Calculated properties

According to DSH, monoclinic Ga4SeS3Te2 [Cm, monoclinic] has a theoretical band gap E_g of 3.37 eV.
At the MS-B86bl level, orthorhombic CrIr2 [Fmmm, orthorhombic] shows a theoretical band gap E_g of 0.00 eV.